First-principles data

With r2SCAN+U, we obtain for Ni4BaO8 in R-3m, #166 a calculated VBM–CBM gap of 0.47 eV.